Computed values

Crystal	System	Method	Remark	Result
aqueous Si–O scission in a Si(OSiH₃)F₂-OSiH₃ cluster used to model SiO₂ (H2O as the attacking species, ethylenediamine as the promoter)	1 M etchant, 3 more waters treated explicitly, associative channel, distinct from the lowest-lying path found	ωB97M-V/C-PCM//B3LYP-D4	this method missed its lab check	Gibbs free energy barrier at 25 °C (largest rise from the reactants or any preceding minimum) 52.6 kJ mol⁻¹
aqueous cleavage of the Si-O bond of Si(OSiH3)3-OH (a cluster model of SiO2) by OH⁻	associative attack at 1 molar etchant, with 3 more water molecules included explicitly	ωB97M-V/C-PCM//B3LYP-D4	this method missed its lab check	Gibbs free energy barrier at 25 °C (largest rise from the reactants or any preceding minimum) 62.9 kJ mol⁻¹; decadic logarithm of the Eyring–Polanyi rate per bond in s⁻¹ at 25 °C with etchant at 1 mol dm⁻³ 1.8
the aqueous cleavage of the Si-N bond of Si(NH2)F2-NHSiH3 (a cluster model of silicon nitride) by acid hydrolysis with H3O⁺	3 further explicit waters, etchant at 1 mol/L, an alternative to the lowest path found, associative path	r2SCAN-D4/SMD//B3LYP-D4	this method missed its lab check; ωB97M-V's Si-N barriers are far below those from measured etch rates	Gibbs free energy barrier at 25 °C (largest rise from the reactants or any preceding minimum) 39.4 kJ mol⁻¹
Si–Br bond-breaking reaction in water between HF and the Si(SiH₃)₃–Br cluster model of halogen-etched Si	associative attack at 1 molar etchant, with 3 more water molecules included explicitly	PBE0-D3(BJ)/SMD//B3LYP-D4	this method missed its lab check; rough, as its top isn't a saddle	Gibbs free energy barrier at 25 °C (largest rise from the reactants or any preceding minimum) 48.0 kJ mol⁻¹; decadic logarithm of the Eyring–Polanyi rate per bond in s⁻¹ at 25 °C with etchant at 1 mol dm⁻³ 4.4
aqueous-phase peracetic acid oxidation of the Ge-Si bond in a GeH₃-SiH₃ cluster representing SiGe	alternative path (not the lowest found) via multi-step oxidation, 3 extra explicit waters, 1 M etchant	r2SCAN-D4/SMD//B3LYP-D4	this method missed its lab check; ωB97M-V's barriers for Ge and SiGe are far above those from measured etch rates	Gibbs free energy barrier at 25 °C (largest rise from the reactants or any preceding minimum) 83.6 kJ mol⁻¹
the aqueous cleavage of the Ge-Si bond of GeH2(SiH3)-SiH3 (a cluster model of SiGe) by two HF	3 further explicit waters, etchant at 1 mol/L, its parts already together, direct path with no adduct	r2SCAN-D4/SMD//B3LYP-D4	this method missed its lab check; ωB97M-V's barriers for Ge and SiGe are far above those from measured etch rates	Gibbs free energy barrier at 25 °C (largest rise from the reactants or any preceding minimum) 171.8 kJ mol⁻¹; log₁₀(k_TST/s⁻¹) per bond (25 °C, [preassociated etchant] = 1 M) -17.3
oxidation of the Si–Si bond in the silicon cluster model SiH(SiH₃)₂–SiH₃ by aqueous peracetic acid	3 additional explicit water molecules, 1 M etchant, single-step oxidation	LC-ωPBE-D3(BJ)/SMD//B3LYP-D4	this method missed its lab check	Gibbs free energy barrier at 25 °C (largest rise from the reactants or any preceding minimum) 125.2 kJ mol⁻¹; decadic logarithm of the Eyring–Polanyi rate per bond in s⁻¹ at 25 °C with etchant at 1 mol dm⁻³ -9.1
combined attack by HF(aq) and H₃O⁺(aq) on the SiON model cluster Si(NH₂)(OH)₂-OSiH₃ with rupture of the Si–O bond	3 extra explicit H2O, [preassociated etchant] = 1 M, associative alternative to the lowest-energy path found	PBE0-D3(BJ)/SMD//B3LYP-D4	this method missed its lab check	Gibbs free energy barrier at 25 °C (largest rise from the reactants or any preceding minimum) 57.1 kJ mol⁻¹
Si–O bond cleavage at Si(OH)₂-O in the Si(OH)₂O(SiH₂O)₂ ring (a cluster model of strained SiO₂) by H₃PO₄ in aqueous solution	associative attack at 1 molar etchant, with 3 more water molecules included explicitly	ωB97M-V/C-PCM//B3LYP-D4	this method missed its lab check	Gibbs free energy barrier at 25 °C (largest rise from the reactants or any preceding minimum) 81.7 kJ mol⁻¹; decadic logarithm of the Eyring–Polanyi rate per bond in s⁻¹ at 25 °C with etchant at 1 mol dm⁻³ -1.5
the aqueous oxidation of the Si-Ge bond of Si(GeH3)3-GeH3 (a cluster model of SiGe) by peracetic acid	3 further explicit waters, etchant at 1 mol/L, one-step oxidation	LC-ωPBE-D3(BJ)/SMD//B3LYP-D4	this method missed its lab check; ωB97M-V's barriers for Ge and SiGe are far above those from measured etch rates	Gibbs free energy barrier at 25 °C (largest rise from the reactants or any preceding minimum) 152.2 kJ mol⁻¹; decadic logarithm of the Eyring–Polanyi rate per bond in s⁻¹ at 25 °C with etchant at 1 mol dm⁻³ -13.9
wet-etch step in which aqueous F⁻ breaks the Si-O bond of the SiO₂ cluster model Si(OH)₃-OSiH₃	associative attack at 1 molar etchant, with 6 more water molecules included explicitly	PBE0-D3(BJ)/SMD//B3LYP-D4	this method missed its lab check	Gibbs free energy barrier at 25 °C (largest rise from the reactants or any preceding minimum) 61.8 kJ mol⁻¹; decadic logarithm of the Eyring–Polanyi rate per bond in s⁻¹ at 25 °C with etchant at 1 mol dm⁻³ 2.0
NH₃-assisted Ge-O hydrolysis step in aqueous etching of GeO₂ (modeled by the Ge(OH)₃-OGe(OH)₃ cluster)	associative attack at 1 molar etchant, with 3 more water molecules included explicitly	ωB97M-V/SMD//B3LYP-D4	this method missed its lab check	Gibbs free energy barrier at 25 °C (largest rise from the reactants or any preceding minimum) 32.5 kJ mol⁻¹; decadic logarithm of the Eyring–Polanyi rate per bond in s⁻¹ at 25 °C with etchant at 1 mol dm⁻³ 7.1; log k2 (Eyring, per bond, k2 in M⁻¹ s⁻¹, 25 °C, infinite dilution) 7.1
P-O bond-breaking step in PSG wet etching by water alone (cluster model PO(OH)₂-OSi(OH)₃)	direct reaction in pure water with no adduct, 3 more waters included explicitly, alternative to the lowest route found	ωB97M-V/SMD//B3LYP-D4	this method missed its lab check	Gibbs free energy barrier at 25 °C (largest rise from the reactants or any preceding minimum) 149.3 kJ mol⁻¹
aqueous cleavage of the Al-O bond of [AlF2(H2O)3-OH2]⁺ by water	aqua ligand exchange, in pure water, 3 extra water molecules treated explicitly	DLPNO-CCSD(T)/CBS//B3LYP-D4 plus ωB97M-V/SMD solvation	this method missed its lab check; ωB97M-V's barriers on metals are below measured ones	Gibbs free energy barrier at 25 °C (largest rise from the reactants or any preceding minimum) 30.9 kJ mol⁻¹; lg(k/s⁻¹) per bond from Eyring theory in pure H2O at 25 °C 7.4
aqueous-phase peracetic acid oxidation of the Ge-Si bond in a GeH₂(SiH₃)-SiH₃ cluster representing SiGe	3 additional explicit water molecules, 1 M etchant, single-step oxidation	LC-ωPBE-D3(BJ)/SMD//B3LYP-D4	this method missed its lab check; ωB97M-V's barriers for Ge and SiGe are far above those from measured etch rates	Gibbs free energy barrier at 25 °C (largest rise from the reactants or any preceding minimum) 129.2 kJ mol⁻¹; decadic logarithm of the Eyring–Polanyi rate per bond in s⁻¹ at 25 °C with etchant at 1 mol dm⁻³ -9.8
wet-etch step in which aqueous OH⁻ breaks the Ge-O bond of the GeO₂ cluster model Ge(OH)₃-OGe(OH)₃	associative attack at 1 molar etchant, with 3 more water molecules included explicitly	ωB97M-V/SMD//B3LYP-D4	this method missed its lab check	Gibbs free energy barrier at 25 °C (largest rise from the reactants or any preceding minimum) 39.3 kJ mol⁻¹; decadic logarithm of the Eyring–Polanyi rate per bond in s⁻¹ at 25 °C with etchant at 1 mol dm⁻³ 5.9
aqueous reaction of NH₃ with Si(NHSiH₃)₂F–NHSiH₃ (a molecular model of silicon nitride) to cleave the Si–N linkage	associative attack at 1 molar etchant, with 3 more water molecules included explicitly	LC-ωPBE-D3(BJ)/SMD//B3LYP-D4	this method missed its lab check; ωB97M-V's Si-N barriers are far below those from measured etch rates	Gibbs free energy barrier at 25 °C (largest rise from the reactants or any preceding minimum) 78.9 kJ mol⁻¹; decadic logarithm of the Eyring–Polanyi rate per bond in s⁻¹ at 25 °C with etchant at 1 mol dm⁻³ -1.0
aqueous wet-etch step in which water breaks the Ge-H bond of the germanium model cluster GeH(GeH₃)₂-H	6 additional explicit water molecules, pure water, direct pathway without an adduct	LC-ωPBE-D3(BJ)/SMD//B3LYP-D4	this method missed its lab check; ωB97M-V's barriers for Ge and SiGe are far above those from measured etch rates	Gibbs free energy barrier at 25 °C (largest rise from the reactants or any preceding minimum) 190.4 kJ mol⁻¹; lg(k/s⁻¹) per bond from Eyring theory in pure H2O at 25 °C -20.6
wet-etch step in which aqueous NH₂O⁻ breaks the Ge-Si bond of the SiGe cluster model GeH₂(SiH₃)-SiH₃	reactants plus 3 explicit H2O, etchant conc. 1 M, direct non-adduct route	PBE0-D3(BJ)/SMD//B3LYP-D4	this method missed its lab check; ωB97M-V's barriers for Ge and SiGe are far above those from measured etch rates	Gibbs free energy barrier at 25 °C (largest rise from the reactants or any preceding minimum) 134.3 kJ mol⁻¹; decadic logarithm of the Eyring–Polanyi rate per bond in s⁻¹ at 25 °C with etchant at 1 mol dm⁻³ -10.7
aqueous oxidation of the Si-Si bond of Si(SiH3)(CH3)(OH)-SiH3 (a cluster model of silicon with carbon) by HO2⁻	3 additional explicit water molecules, 1 M etchant, stepwise oxidation	ωB97M-V/SMD//B3LYP-D4	this method missed its lab check	Gibbs free energy barrier at 25 °C (largest rise from the reactants or any preceding minimum) 35.6 kJ mol⁻¹; decadic logarithm of the Eyring–Polanyi rate per bond in s⁻¹ at 25 °C with etchant at 1 mol dm⁻³ 6.6; log k2 (Eyring, per bond, k2 in M⁻¹ s⁻¹, 25 °C, infinite dilution) 8.1
the aqueous cleavage of the Si-N bond of Si(OH)3-N(SiH3)2 (a cluster model of silicon nitride) by F⁻ with NH4⁺	3 further explicit waters, etchant at 1 mol/L, its parts already together, associative path	ωB97M-V/SMD//B3LYP-D4	this method missed its lab check; ωB97M-V's Si-N barriers are far below those from measured etch rates	Gibbs free energy barrier at 25 °C (largest rise from the reactants or any preceding minimum) 56.8 kJ mol⁻¹; log₁₀(k_TST/s⁻¹) per bond (25 °C, [preassociated etchant] = 1 M) 2.8
wet-etch step in which aqueous F⁻ breaks the Ge-Si bond of the SiGe cluster model GeHF₂-SiH₃	associative attack at 1 molar etchant, with 3 more water molecules included explicitly	PBE0-D3(BJ)/SMD//B3LYP-D4	this method missed its lab check; B3LYP-D4 and ωB97M-V disagree, so the saddle may be misplaced; ωB97M-V's barriers for Ge and SiGe are far above those from measured etch rates	Gibbs free energy barrier at 25 °C (largest rise from the reactants or any preceding minimum) 148.8 kJ mol⁻¹; decadic logarithm of the Eyring–Polanyi rate per bond in s⁻¹ at 25 °C with etchant at 1 mol dm⁻³ -13.3
Al-O bond breaking by HCl(aq) in Al₂O₃ modeled as an Al(OH)F(H₂O)-OAl(OH)₂(H₂O) cluster	3 extra explicit H2O, [preassociated etchant] = 1 M, via initial coordination of the entering group to the metal	r2SCAN-D4/SMD//B3LYP-D4	this method missed its lab check; the metal has fewer neighbors than in many solids, so may react far more easily than its film; the metal may hold too few waters; ωB97M-V's barriers on metals are below measured ones; forms with a further bridge, which can be much lower, were left out	Gibbs free energy barrier at 25 °C (largest rise from the reactants or any preceding minimum) 71.4 kJ mol⁻¹; log₁₀(k_TST/s⁻¹) per bond (25 °C, [preassociated etchant] = 1 M) 0.3
aqueous-phase Si–C scission by HF in the Si(OH)₃-CH(SiH₃)₂ cluster model of SiC or SiCO	associative attack at 1 molar etchant, with 3 more water molecules included explicitly	LC-ωPBE-D3(BJ)/SMD//B3LYP-D4	this method missed its lab check	Gibbs free energy barrier at 25 °C (largest rise from the reactants or any preceding minimum) 147.7 kJ mol⁻¹; decadic logarithm of the Eyring–Polanyi rate per bond in s⁻¹ at 25 °C with etchant at 1 mol dm⁻³ -13.1
aqueous cleavage of the Ga-N bond of Ga(OH)2(H2O)-NHGa(OH)2(H2O) (a cluster model of GaN) by oxalic acid	explicit solvation by 3 further H2O, 1 mol dm⁻³ etchant, mechanism in which the metal first coordinates the new ligand	ωB97M-V/C-PCM//B3LYP-D4	this method missed its lab check; rough, as its top isn't a saddle; the metal has fewer neighbors than in many solids, so may react far more easily than its film; the metal may hold too few waters; ωB97M-V's barriers on metals are below measured ones; forms with a further bridge, which can be much lower, were left out	Gibbs free energy barrier at 25 °C (largest rise from the reactants or any preceding minimum) 59.3 kJ mol⁻¹; decadic logarithm of the Eyring–Polanyi rate per bond in s⁻¹ at 25 °C with etchant at 1 mol dm⁻³ 2.4
aqueous cleavage of the Sn-O bond of Sn(OH)3-OSn(OH)2CH3 (a cluster model of a tin-oxo resist) by HF2⁻	3 further explicit waters, etchant at 1 mol/L, a second alternative to the lowest path found, a path on which the metal first binds the new group	ωB97M-V/C-PCM//B3LYP-D4	this method missed its lab check; the metal has fewer neighbors than in many solids, so may react far more easily than its film; the metal may hold too few waters; ωB97M-V's barriers on metals are below measured ones; forms with a further bridge, which can be much lower, were left out	Gibbs free energy barrier at 25 °C (largest rise from the reactants or any preceding minimum) 60.3 kJ mol⁻¹
B-N bond-breaking step in wet etching of SiBN (modeled by the B(OH)₂-NHSiH₃ cluster) by liquid water	alternative associative route rather than the lowest found, in neat water with 3 additional explicit waters	PBE0-D3(BJ)/SMD//B3LYP-D4	this method missed its lab check	Gibbs free energy barrier at 25 °C (largest rise from the reactants or any preceding minimum) 76.5 kJ mol⁻¹
aqueous cleavage of the Si-C bond of Si(OH)3-CH2Cl (a cluster model of a low-k film, as made or after a plasma) by HF2⁻	associative attack at 1 molar etchant, with 3 more water molecules included explicitly	ωB97M-V/C-PCM//B3LYP-D4	this method missed its lab check	Gibbs free energy barrier at 25 °C (largest rise from the reactants or any preceding minimum) 123.3 kJ mol⁻¹; decadic logarithm of the Eyring–Polanyi rate per bond in s⁻¹ at 25 °C with etchant at 1 mol dm⁻³ -8.8
aqueous Si-Si bond oxidation reaction Si(OH)₃-SiH₃ + H₂O₂ (cluster model of silicon)	4 additional explicit water molecules, 1 M etchant, stepwise oxidation	r2SCAN-D4/SMD//B3LYP-D4	this method missed its lab check	Gibbs free energy barrier at 25 °C (largest rise from the reactants or any preceding minimum) 53.8 kJ mol⁻¹; decadic logarithm of the Eyring–Polanyi rate per bond in s⁻¹ at 25 °C with etchant at 1 mol dm⁻³ 3.4
water attack facilitated by H₃PO₄(aq) on the SiN_x model cluster Si(NH₂)₃-NHSiF₃ with rupture of the Si–N bond	1 M etchant, 3 more waters treated explicitly, associative channel, distinct from the lowest-lying path found	ωB97M-V/SMD//B3LYP-D4	this method missed its lab check; ωB97M-V's Si-N barriers are far below those from measured etch rates	Gibbs free energy barrier at 25 °C (largest rise from the reactants or any preceding minimum) 119.3 kJ mol⁻¹
the aqueous cleavage of the Si-N bond of SiH-NH at a corner of the cage Si4(NH)6, whose other corners bear H (a cluster model of silicon nitride) by H3PO4	3 further explicit waters, etchant at 1 mol/L, direct path with no adduct	ωB97M-V/C-PCM//B3LYP-D4	this method missed its lab check; ωB97M-V's Si-N barriers are far below those from measured etch rates	Gibbs free energy barrier at 25 °C (largest rise from the reactants or any preceding minimum) 20.6 kJ mol⁻¹; decadic logarithm of the Eyring–Polanyi rate per bond in s⁻¹ at 25 °C with etchant at 1 mol dm⁻³ 9.2
aqueous cleavage of the In-O bond of [In(OH)3-OSi(OH)3]⁻ (a cluster model of a silicate of In) by H2O2 (keeping its O-O bond)	3 additional explicit waters, etchant concentration 1 mol L⁻¹, via initial coordination of the entering ligand to the metal, not the lowest route located	PBE0-D3(BJ)/SMD//B3LYP-D4	this method missed its lab check; the metal has fewer neighbors than in many solids, so may react far more easily than its film; the metal may hold too few waters; ωB97M-V's barriers on metals are below measured ones; forms with a further bridge, which can be much lower, were left out	Gibbs free energy barrier at 25 °C (largest rise from the reactants or any preceding minimum) 39.9 kJ mol⁻¹